DFT results

clean C54 TiSi2(001) surface, surface Ti atom (bonded to 8 Si, and to S of the adsorbate; 0.1 Å below the adsorbate-free surface's top heavy atom) beside reacted SOCl2 (split into S (on Si and Ti), O (on Si and Ti) and 2 × Cl (on Ti)), coverage 0.64 per nm²; r²SCAN+rVV10 (remark: the thin slab distorts; the surface is metastable, as it has a lower form; other products may be lower); shortest Ti–Si bond length 2.54 Å; longest Ti–Si bond length 3.02 Å; r(Ti_surf–S_ads) 2.52 Å